DFT results

| Formula | Symmetry | System | Functional | Remark | Result |
|---|---|---|---|---|---|
| triclinic C17H22B10 | P-1, No. 2 | - | HSE06+D3(BJ) | - | calculated minimum direct energy gap 2.748 eV |
| rhombohedral VNiLa2O6 | R-3, No. 148 | - | r²SCAN+rVV10 | not the ground state | maximum atom-resolved spin moment 1.647 μ_B |
| orthorhombic Pd2ZrMg | Cmmm, No. 65 | - | r2SCAN meta-GGA | - | E_f -0.67 eV atom⁻¹ |
| BS | Fmm2 | - | r²SCAN+D3(BJ) | - | mean atomic volume 13.7 Å³/atom |
| monoclinic PdHF6 | C2/m, No. 12 | - | PBEsol+DMFT | - | maximum dynamically screened moment of a d shell in the paramagnetic state 0.585 μ_B; max. d-shell μ_inst 1.328 μ_B |
| Ag2Sn3Pb | Pn-3m | - | r2SCAN meta-GGA | - | E_f 0.14 eV atom⁻¹ |
| trigonal AlB2N2As | P3m1, No. 156 | - | PET-MAD-S 1.6 (machine-learned potential) | - | E_f -0.48 eV atom⁻¹ |
| Sn2Ge2SeTe3 | Cm | +4.5% shear strain between [010] and [001] | r2SCAN meta-GGA | - | strain energy per atom 5.395 meV per atom; tangential stress 1.293 GPa |